{"compound": "one Mo atom on free-standing monolayer 1H-MoS2 with one S vacancy in the top face, under 4% biaxial tensile strain", "system": "relaxed adsorption geometry, approach from above, periodic sheet of 80 atoms", "method": "HSE06+rVV10 on r2SCAN+rVV10 geometries", "highest filled level relative to the vacuum (on the atom's side) [eV]": -5.97, "lowest empty level relative to the vacuum (on the atom's side) [eV]": -4.87}